Simulation summary

| compound | symmetry | theory | atomic volume [A^3/atom] |
|---|---|---|---|
| Ti₂RuPd | P4/mmm | r2SCAN | 15 |